First-principles data

| compound | system | method | nearest-neighbor Ni-Mo distance (shortest) [angstrom] | net atomic charge of the Ni solute from Bader analysis [e] | solute-induced expansion normal to the boundary (relative to the clean boundary) [angstrom] |
|---|---|---|---|---|---|
| bcc Mo Σ13(510)[001] symmetric tilt GB with Ni solute | interstitial, 1.32 solute atoms per nm² | r2SCAN | 2.44 | -0.89 | 0.11 |